low-density a-InGaZnO4 (ρ = 5.24 g/cm³), Ga atom (bonded to 5 O; 3.40 Å from the defect) at an O vacancy (charge +2; the missing O was bonded to 2 In and 2 Zn; nearest metals In at 2.4 Å, Zn at 2.4 Å, Zn at 2.5 Å, In at 2.7 Å and Ga at 3.4 Å) by HSE06 on r²SCAN geometries (remark: such values missed their lab check; a learned potential made the glass) -> ⁷¹Ga quadrupolar coupling constant C_Q 12.8 MHz